Computed values

| crystal | space group | theory | bulk modulus B0 [GPa] |
|---|---|---|---|
| monoclinic NiGeO2 | P21/c, monoclinic | r²SCAN+U | 32 |
| LaPt4In6 | I-42m | r²SCAN+rVV10 | 113 |
| La2Pd4Ga3 | Cmce | r²SCAN | 102 |
| monoclinic Bi5Os2O12 | C2/m, monoclinic | r²SCAN | 101 |
| triclinic Li4MnNb2WO12 | P1, triclinic | r²SCAN | 138 |
| 1T-TiSe2 | - | r²SCAN+rVV10 | 37 |
| Cu8CoV7O32 | Fmm2 | r²SCAN+U+rVV10 | 103 |
| tetragonal PrCoB | P4/nmm, tetragonal | r²SCAN+rVV10 | 67 |
| ScHfSb | P4/nmm | r²SCAN+rVV10 | 97 |
| monoclinic Zn8NiTa15N32 | C2, monoclinic | r²SCAN | 196 |
| triclinic NiCd15Sn16As24P8 | P1, triclinic | r²SCAN+rVV10 | 60 |
| hexagonal Y3Pt2In3 | P-62m, hexagonal | r²SCAN | 88 |